First-principles data

formula, symmetry, case, theory, remark, work function φ [eV]
cubic In₃Sn, No. 221, "(111) slab, d_slab = 5.4 Å", DFT (r2SCAN), doubtful, 4.10
tetragonal Sr₂Pd₄As₃, No. 119, "(100) slab, d_slab = 6.4 Å", r2SCAN+D3(BJ)-ATM, -, 3.85
orthorhombic Ta₅W, No. 65, "(010) slab, d_slab = 13.8 Å", hybrid DFT (HSE06), -, 4.94
tetragonal Sm₂SbO₂, No. 139, "(101) slab, d_slab = 3.7 Å", DFT-PBEsol, -, 3.80
tetragonal Ti₅Ru₃, No. 123, "(110) slab, d_slab = 6.5 Å", SOGGA, -, 4.33
AgIn, P21/m, "(100) surface, 13.0 Å film", HISS, -, 4.06
hexagonal GdAgSi, No. 189, "(101̄0) slab, d_slab = 18.1 Å", HSEsol, "doubtful: the k-mesh, or the interpolation on it, may be too coarse", 2.81
orthorhombic IrGaGe₂, No. 63, "(010) slab, d_slab = 12.8 Å", r2SCAN+SOC, -, 4.70
tetragonal Ni₆GeTe₂, No. 107, "(100) slab, d_slab = 7.4 Å", hybrid DFT (HSE06), -, 4.62
Ba2NiZn, R3m, "(11-20) surface, 4.3 Å film", hybrid DFT (HSE06), -, 2.34
monoclinic PtNiZn₃, No. 15, "(001) slab, d_slab = 8.6 Å", hybrid DFT (HSE06), -, 4.75
triclinic TaNb₃Mo, No. 2, "(010) slab, d_slab = 10.3 Å", hybrid DFT (HSE06), -, 3.69